Computed values

At the PBE level, TiWAl2Ru2 [Imm2] shows a density of 9.034 g/cm³, an average nearest-neighbour interatomic distance of 2.620 angstrom, a unit cell dimension a of 5.047 angstrom, a lattice parameter b of 5.133 angstrom, a lattice constant c of 6.921 angstrom and an average distance from the Ru site to its 12 nearest neighbors of 2.728 angstrom.

At the PBEsol level, trigonal Ag6Au5Sn3 [P3m1] shows a density of 12.69 g/cm³, an average nearest-neighbour interatomic distance of 2.890 angstrom, a unit cell dimension a of 3.009 angstrom, a lattice constant c of 33.17 angstrom and an average distance from the Sn site to its 12 nearest neighbors of 3.035 angstrom.

According to PBEsol, tetragonal Al2LaO6Sc [P4/nbm] has a density of 5.471 g/cm³, an average nearest-neighbour interatomic distance of 1.951 angstrom, a unit cell dimension a of 5.225 angstrom, a lattice constant c of 7.422 angstrom and an average distance from the Sc site to its 12 nearest neighbors of 2.575 angstrom.

In the lab, AlPd (rhombohedral, R-3) shows a density of 7.75 g/cm³ (298 K, X-ray density, X-ray diffraction). At the r2SCAN level, rhombohedral AlPd [R-3m] shows a density of 7.576 g/cm³, an average nearest-neighbour interatomic distance of 2.623 angstrom, a unit cell dimension a of 2.887 angstrom, a lattice constant c of 12.15 angstrom and an average distance from the Pd site to its 6 nearest neighbors of 2.623 angstrom.

At the PBEsol level, trigonal AgInOTe [P3m1] shows a density of 6.876 g/cm³, an average nearest-neighbour interatomic distance of 2.356 angstrom, a unit cell dimension a of 3.705 angstrom, a lattice constant c of 7.441 angstrom and an average distance from the In site to its 3 nearest neighbors of 2.195 angstrom.

According to r2SCAN, tetragonal CGe4 [I-4m2] has a density of 5.601 g/cm³, an average nearest-neighbour interatomic distance of 2.245 angstrom, a unit cell dimension a of 3.702 angstrom, a lattice constant c of 26.18 angstrom and an average distance from the C site to its 4 nearest neighbors of 2.119 angstrom.

At the PBE level, HfRe [P-6m2] shows a density of 16.58 g/cm³, an average nearest-neighbour interatomic distance of 2.793 angstrom, a unit cell dimension a of 3.156 angstrom, a lattice constant c of 4.234 angstrom and an average distance from the Re site to its 12 nearest neighbors of 2.975 angstrom.

At the PBEsol level, trigonal CMo2Nb2O3 [P3m1] shows a density of 8.432 g/cm³, an average nearest-neighbour interatomic distance of 2.155 angstrom, a unit cell dimension a of 2.834 angstrom, a lattice constant c of 12.39 angstrom and an average distance from the O site to its 6 nearest neighbors of 2.291 angstrom.

Experiment gives AlAu (distorted MnP (B31) type, P21/m) a density of 11 g/cm³ (X-ray density, Guinier X-ray diffraction). According to PBEsol, orthorhombic AlAu [Pnma] has a density of 10.93 g/cm³, an average nearest-neighbour interatomic distance of 2.590 angstrom, a unit cell dimension a of 6.173 angstrom, a lattice parameter b of 3.518 angstrom, a lattice constant c of 6.267 angstrom and an average distance from the Al site to its 8 nearest neighbors of 2.717 angstrom.

In experiments on Cu3Al (Fm-3m), a = 5.84 Å (DO_3). At the PBE level, β1-Cu3Al [Fm-3m] shows a density of 7.227 g/cm³, an average nearest-neighbour interatomic distance of 2.532 angstrom, a unit cell dimension a of 5.848 angstrom and an average distance from the Cu site to its 8 nearest neighbors of 2.532 angstrom.

According to PBEsol, Ge4S5Se3 [Cm] has a density of 4.711 g/cm³, an average nearest-neighbour interatomic distance of 2.442 angstrom, a unit cell dimension a of 12.13 angstrom, a lattice parameter b of 6.908 angstrom, a lattice constant c of 7.062 angstrom and a β (conventional cell) of 125.0 degrees.

Measurements on Sc (Im-3m) find a = 3.752 Å (β, bcc, 1623 K). Measurements on Sc (hexagonal, P63/mmc) find a density of 2.989 g/cm³. At the PBEsol level, Sc [Im-3m] shows a density of 3.129 g/cm³, an average nearest-neighbour interatomic distance of 3.141 angstrom, a unit cell dimension a of 3.627 angstrom and an average distance from the Sc site to its 8 nearest neighbors of 3.141 angstrom.